[r2SCAN+rVV10 with HSE06 band edges] AlGaAs2(100) [zincblende (110)]/CeO2(110): VBM of AlGaAs2 relative to CeO2 = 2.56 eV, CBM of AlGaAs2 relative to CeO2 = 0.831 eV
[r2SCAN+rVV10 with HSE06 band edges] cubic SrZrO3(110)/MgTe2O5(110), lattice match 2: VBM of SrZrO3 relative to MgTe2O5 = -1.14 eV, CBM of SrZrO3 relative to MgTe2O5 = 0.441 eV
[r2SCAN+rVV10 with HSE06 band edges] Amm2 KNbO3(010) on P42/mnm SnO2(110), fit 2: VBM of KNbO3 relative to SnO2 = -0.241 eV, CBM of KNbO3 relative to SnO2 = 0.197 eV
[r2SCAN+rVV10 with HSE06 band edges] Cmcm Ta3N5(001) on Fd-3m Si(111): VBM of Ta3N5 relative to Si = -1.16 eV, CBM of Ta3N5 relative to Si = -0.0436 eV
[r2SCAN+rVV10 with HSE06 band edges] CaO(100)/LiBr(100): VBM of CaO relative to LiBr = 1.14 eV, CBM of CaO relative to LiBr = 0.324 eV
[r2SCAN+rVV10 with HSE06 band edges] BaGeO3(001)/CsF(100): VBM of BaGeO3 relative to CsF = 1.17 eV, CBM of BaGeO3 relative to CsF = -0.667 eV
[r2SCAN+rVV10 with HSE06 band edges] P2O5(100)/BaSnO3(110): VBM of P2O5 relative to BaSnO3 = -1.87 eV, CBM of P2O5 relative to BaSnO3 = 3.16 eV
[r2SCAN+rVV10 with HSE06 band edges] tetragonal GeO2(100)/Sb2Te3(0001): VBM of GeO2 relative to Sb2Te3 = -3.71 eV, CBM of GeO2 relative to Sb2Te3 = -0.169 eV
[r2SCAN+rVV10 with HSE06 band edges] Pnma YScO3(001) on Pm-3m KMgF3(110): VBM of YScO3 relative to KMgF3 = 3.79 eV, CBM of YScO3 relative to KMgF3 = 0.296 eV
[r2SCAN+rVV10 with HSE06 band edges] Cc Cu2SiSe3(010) on C2221 BaNb2O6(010): VBM of Cu2SiSe3 relative to BaNb2O6 = 3.61 eV, CBM of Cu2SiSe3 relative to BaNb2O6 = 0.686 eV
[r2SCAN+rVV10 with HSE06 band edges] K3AuO(110)/AlInAs2(100) [zincblende (110)]: VBM of K3AuO relative to AlInAs2 = 0.629 eV, CBM of K3AuO relative to AlInAs2 = 0.639 eV
[r2SCAN+rVV10 with HSE06 band edges] Sc2Se3(001)/BP(110): VBM of Sc2Se3 relative to BP = -0.126 eV, CBM of Sc2Se3 relative to BP = -0.828 eV